Calculations on Fr2K6Te3Se (Fmm2) (on the lattice of Fr2Rb6Te3Se) with DD-RSH-CAM yield a computed minimum direct energy gap of 3.462 eV.
With HSE03, we obtain for Zn3Se2Te (Imm2) a computed minimum direct energy gap of 1.888 eV.
Calculations on CsI2 (C2/m) with HSE yield a computed minimum direct energy gap of 2.631 eV.
With DSH, we obtain for NaGaSe2 (P-3m1) (on the lattice of NaAlSe2) a computed minimum direct energy gap of 2.460 eV.
With DD-RSH-CAM, we obtain for CdTe (cadmium telluride) (Pmmn) a computed minimum direct energy gap of 1.835 eV. When CdTe (zincblende, F-43m) is measured, the band gap is 1.49 eV (298 K, direct).
With M05-2X, we obtain for LaAuSe2 (C2/m) (-1% biaxial strain in the (001) plane) a computed minimum direct energy gap of 4.450 eV.
With SCAN, we obtain for Cd5ZnS4Se2 (Pmm2) a computed minimum direct energy gap of 1.263 eV.
With RS-DDH, we obtain for CsKSe (P42/mmc) (on the lattice of CsKS) a computed minimum direct energy gap of 3.615 eV.
With HSE, we obtain for Bi2ScAlO6 (R3) (+0.75% biaxial strain in the (0001) plane) a computed minimum direct energy gap of 4.171 eV.
With r2SCAN+D3(BJ), we obtain for AgScGeO4 (I-4) a computed minimum direct energy gap of 2.670 eV.
With PBE0, we obtain for MgCd3SeTe3 (R3m) (+1.2% shear strain between [11-20] and [0001]) a computed minimum direct energy gap of 2.310 eV.
Calculations on RbCaSbI6 (P312) with GGA-PBEsol yield a computed minimum direct energy gap of 2.530 eV.